Simulation summary

DFT-PBE gives Rb2SnBr3Cl3 (space group Fmm2, No. 42) (remark: doubtful: the cell and its end members may not have kept one structure) a mixing energy relative to Rb2SnCl6 and Rb2SnBr6 in the Fm-3m structure of 3.754 meV atom⁻¹.